First-principles data

Au3BaGa2 (No. 191), v(Ba)×, 36-atom cell, from the pure elements by hybrid DFT (HSE06) (remark: doubtful: it includes the strain energy of another functional's geometry) -> E_form 1.98 eV
CuInPt6 (No. 123), Pt(In)×, 32-atom cell, from the pure elements by OFR2 (remark: doubtful: it includes the strain energy of another functional's geometry) -> E_form 1.43 eV